Simulation summary

r2SCAN meta-GGA run on IrRh2In4 (#166) finished: lattice constant a = 4.513 Å, lattice constant c = 21.86 Å, density = 11.08 g/cm³, mean distance to the nearest neighbour = 2.724 Å, shortest distance between two atoms = 2.705 Å
MACE-MPA-0 (machine-learned potential) run on Sr2Pd3Au3Ga2 (#12) finished: energy of formation = -0.60 eV/atom
r2SCAN meta-GGA run on Nb4CuGaC2(11-20) surface (#187), 6.2 Å film (remark: doubtful: it includes the strain energy of another functional's geometry) finished: surface energy = 2.43 J/m2
BEEF-vdW run on Ti4InN2S (Amm2) finished: density of states within about 0.4 eV of the Fermi level = 0.518 states/eV per atom
DFT-LDA run on Hf2TaSe3Te3 (#8) finished: density of states within about 0.2 eV of the Fermi level = 0.408 states/eV per atom
PET-OMat-S (machine-learned potential) run on LaY3Ru4Pb4Si4 (#8) finished: shear modulus (Hill average) = 35.27 GPa, Young's modulus (Hill average) = 93.62 GPa, highest zone-centre vibration of the computed cell = 426.4 cm⁻¹, energy of mixing from LaRuPbSi and YRuPbSi in the P21/m structure = 5.098 meV/atom, Poisson's ratio (Hill average) = 0.327, longitudinal speed of sound in a polycrystal = 4.047 km/s
r2SCAN meta-GGA run on HfPt2NiSi4 (Pm), Ge substituting for Si (next to 2 Ni), 1 in 16 finished: substitution energy = 0.42 eV
MS-B86bl run on TiIrAl5 (#123) finished: density of states within about 0.4 eV of the Fermi level = 0.414 states/eV per atom
v2-sregTM run on SrCuRhSb2(100) surface (#129), 9.1 Å film finished: density of states within about 0.2 eV of the Fermi level = 0.486 states/eV per atom
DD-RSH-CAM run on scheelite-type barium molybdate(VI) (#88) finished: calculated widest gap near the Fermi level = 7.632 eV, calculated gap between filled and empty levels = 7.632 eV; vs lab value: optical gap = 4.5 eV (scheelite, powder, ball-milled 5 h at 500 rpm, crystallite size 24 nm, UV-Vis absorption)
r²SCAN+D3(BJ) run on Bi2TeSeS (#12) finished: hole mass (harmonic mean over directions) = 0.260 m_e, energy of mixing from Bi2Te2S and Bi2Se2S in the C2/m structure = 2.816 meV/atom
r2SCAN meta-GGA run on La3IrIn3Sn2 (P-62m) finished: density of states within about 0.4 eV of the Fermi level = 0.373 states/eV per atom
DFT (PBEsol) run on Ni6In2N (P4/mmm), neutral Ni vacancy (12-fold site), 36-atom cell, from the pure elements finished: defect formation energy = 0.77 eV
HSE06 hybrid DFT run on Al6PAs5(010) surface (#8), 18.0 Å film finished: calculated band gap = 1.61 eV
r2SCAN meta-GGA run on ordered Hf0.5Zr0.25Ti0.25Te2, neutral vacant Te site (next to 2 Hf and 1 Ti) in a sheet, 36-atom cell finished: density of states within about 0.4 eV of the Fermi level = 0.411 states/eV per atom
HSE06 hybrid DFT run on A15 trimolybdenum silicide (#223), Sr dopant on a Mo site, 1 in 24 finished: substitution energy = 5.57 eV